First-principles data

Compound; Space group; Method; Density of states N(E) averaged over approximately E_F ± 0.2 eV [states/eV per atom]; Spin polarisation of the electronic states near the Fermi level [%]; max. atomic spin moment m_s [μ_B]
Mn2AlGaN; #123; rSCAN; 0.564; -18.00; 3.015